First-principles data

formula  functional  remark  transition-state energy relative to the separately adsorbed reactants [eV]
surface step CH2CH* + O* → C2H2* + OH* on the (211) face of rhodium  rev-vdW-DF2  this method missed its lab check  1.13